Calculated properties

[optB88-vdW] Ga5NSb4 (space group Cm) (remark: doubtful: it includes the strain energy of another functional's geometry): formation energy = -0.07 eV atom⁻¹
[mBEEF] ZnNbSc₂ (space group P4/mmm, tetragonal): formation energy = -0.09 eV atom⁻¹